{"compound": "Ga₂In₂V", "space_group": "Fmmm", "method": "BEEF-vdW", "remark": "doubtful: it includes the strain energy of another functional's geometry", "energy of mixing from VGa4 and VIn4 in the Im-3m structure [meV/atom]": 14.56}